## CuBC4N4 (P-43m), Ni substituting for C, 1 in 16
PBEsol results
remark: doubtful: the cell isn't fully relaxed
total spin moment per cell: 2 μ_B
largest single-site spin moment (m_max): 0.728 μ_B

## tetragonal CaWO4 (I41/a), point defect Fe_W, x_Fe = 12.5%
mBEEF results
total spin moment per cell: 2 μ_B
largest single-site spin moment (m_max): 1.271 μ_B

## tetragonal SrHfO3 (I4/mcm), Ta substituting for Hf, 25% Ta
r2SCAN results
remark: doubtful
total spin moment per cell: 0.292 μ_B
largest single-site spin moment (m_max): 0.113 μ_B

## rhombohedral MgZn6Se5Te2 (R3m), point defect Sb_Zn (site 2 of 6), site fraction 1/18
PBEsol results
remark: doubtful: the moment doesn't fit the electron count, so bands are partly filled on this k-mesh
total spin moment per cell: 0.778 μ_B
largest single-site spin moment (m_max): 0.260 μ_B

## L12 MnNi3, point defect Mo_Ni, x_Mo = 8.33%
r2SCAN results
remark: doubtful
total spin moment per cell: 19.06 μ_B
largest single-site spin moment (m_max): 3.500 μ_B

## cubic ZrTiZn4 (F-43m), point defect Li_Zn, site fraction 1/16
SOGGA11 results
remark: doubtful
total spin moment per cell: 8.284 μ_B

## Mn2CoO6, Fe substituting for Mn in a sheet, 1 in 8
r2SCAN results
total spin moment per cell: 27 μ_B
largest single-site spin moment (m_max): 2.679 μ_B

## MgCu2SiS4 (Pmn21), Ir substituting for Mg, 1 in 4
TASK results
total spin moment per cell: 1 μ_B
largest single-site spin moment (m_max): 0.643 μ_B

## MgCd7O8 (P3m1), Cu substituting for Cd (site 1 of 3), 14.3% Cu
r2SCAN results
total spin moment per cell: 1.025 μ_B
largest single-site spin moment (m_max): 0.686 μ_B

## trigonal CsScCdCl6 (P312), point defect V_Cl^{0}, 27-atom host supercell
r2SCAN+D3(BJ) results
total spin moment per cell: 1 μ_B

## rhombohedral In4Ga3N7 (R3m), point defect V_N^{0} (site 5 of 7), 42-atom host supercell
r2SCAN results
remark: doubtful: the moment doesn't fit the electron count, so bands are partly filled on this k-mesh
total spin moment per cell: 0.750 μ_B
largest single-site spin moment (m_max): 0.049 μ_B

## TiMnTe4 (P-3m1), neutral Ti-on-Te antisite (next to 3 Mn), 24-atom cell
HSE06 results
remark: doubtful
total spin moment per cell: 12.45 μ_B
largest single-site spin moment (m_max): 3.937 μ_B

## Ca2GeO4 (Fddd), In substituting for Ge, 1 in 4
LDA results
total spin moment per cell: 1 μ_B
largest single-site spin moment (m_max): 0.179 μ_B

## stannite-type Cu2CdSnSe4, point defect Ru_Sn, site fraction 1/4
LDA results
total spin moment per cell: 0.010 μ_B
largest single-site spin moment (m_max): 0.001 μ_B

## cubic MoO2 (Fm-3m), point defect P_O, site fraction 1/32
r2SCAN-L results
total spin moment per cell: 31 μ_B
largest single-site spin moment (m_max): 1.778 μ_B

## trigonal Ge3Si (P3m1), point defect Bi_Si (site 1 of 4), site fraction 1/12
r2SCAN+rVV10 results
remark: doubtful
total spin moment per cell: 0.250 μ_B
largest single-site spin moment (m_max): 0.025 μ_B

## monoclinic Sc3In3Ga2N8 (P2/m), point defect V_Sc^{0} (site 2 of 2), 32-atom host supercell
LDA results
remark: doubtful
total spin moment per cell: 0.286 μ_B
largest single-site spin moment (m_max): 0.028 μ_B

## trigonal Ba3Ti2MnO9 (P-3m1), point defect V_O^{0} (next to 2 Ti), 45-atom host supercell
PBEsol+U results
total spin moment per cell: 11 μ_B
largest single-site spin moment (m_max): 3.776 μ_B

## ScNiAlO4 (Imma), neutral O vacancy (4-fold site), 28-atom cell
PBEsol results
remark: not the ground state
total spin moment per cell: 7.917 μ_B
largest single-site spin moment (m_max): 1.550 μ_B

## orthorhombic MgSiN2 (Pna21), Ir substituting for Mg, 1 in 8
r2SCAN results
total spin moment per cell: 1 μ_B
largest single-site spin moment (m_max): 0.488 μ_B

## low-pressure Mg3BN3, point defect Ge_B, x_Ge = 25%
r2SCAN results
total spin moment per cell: 1 μ_B
largest single-site spin moment (m_max): 0.211 μ_B

## trigonal In5Ga3Se5S3 (P3m1), point defect Sb_S (site 1 of 3), site fraction 1/9
r2SCAN+D3(BJ) results
total spin moment per cell: 1 μ_B
largest single-site spin moment (m_max): 0.238 μ_B

## cubic AgCr4AlS8 (F-43m), point defect Al_Cr^{0}, 28-atom host supercell
r2SCAN results
remark: not the ground state
total spin moment per cell: 21 μ_B
largest single-site spin moment (m_max): 2.906 μ_B

## orthorhombic Al4TiGeO10 (Amm2), point defect F_O (next to 2 Al and 1 Ti), site fraction 1/30
r2SCAN+D3(BJ) results
total spin moment per cell: 1 μ_B
largest single-site spin moment (m_max): 0.654 μ_B

## trigonal Mg3Cd3Se5Te (P3m1), point defect P_Se (site 5 of 5), site fraction 1/20
MS0 results
remark: doubtful: the moment doesn't fit the electron count, so bands are partly filled on this k-mesh
total spin moment per cell: 0.560 μ_B
largest single-site spin moment (m_max): 0.165 μ_B

## tilasite (CaMgAsO4F), point defect Sn_As, site fraction 1/4
r2SCAN results
total spin moment per cell: 1 μ_B
largest single-site spin moment (m_max): 0.463 μ_B

## triclinic Ca2Ni2OF11 (P1), short dopant–dopant distance
PBEsol results
remark: doubtful: the cell isn't fully relaxed
total spin moment per cell: 2 μ_B
largest single-site spin moment (m_max): 0.752 μ_B
energy of the pair relative to the two isolated defects: -0.031 eV

## tetragonal CaSc2O4 (I41/amd), point defect P_O, site fraction 1/16
r2SCAN results
total spin moment per cell: 1 μ_B
largest single-site spin moment (m_max): 0.327 μ_B

## triclinic RbMnO2 (P-1), point defect V_Rb^{0} (7-fold site), 24-atom host supercell
r2SCAN results
remark: not the ground state
total spin moment per cell: 23 μ_B
largest single-site spin moment (m_max): 3.356 μ_B

## chalcopyrite AgAlTe2, point defect Fe_Al, x_Fe = 25%
r2SCAN results
total spin moment per cell: 5 μ_B
largest single-site spin moment (m_max): 3.650 μ_B

## monoclinic NaNiSO4F (C2/c), point defect V_Na^{0}, 32-atom host supercell
PBEsol results
remark: not the ground state
total spin moment per cell: 7 μ_B
largest single-site spin moment (m_max): 1.488 μ_B

## cubic MnAl (Pm-3m), point defect Mg_Mn, site fraction 1/16
r2SCAN+rVV10 results
remark: doubtful
total spin moment per cell: 47.94 μ_B